Computed values

compound & space group & system & method & remark & equilibrium activation energy for diffusion by the Ti vacancy mechanism, relative to its most stable site (Ti-rich limit) [eV] & B-rich equilibrium activation enthalpy of diffusion via V_Ti, with its most stable site as the zero of energy [eV] \\
\hline
TiB2 & P6/mmm & dissolved Nb, rich limits set by the pure elements or spontaneous vacancies, ignoring other compounds & RPBE on r²SCAN geometries & the same calculation in r2SCAN missed its lab check; may not be converged with the cell's size; this route is in doubt & 11.73 & 8.62 \\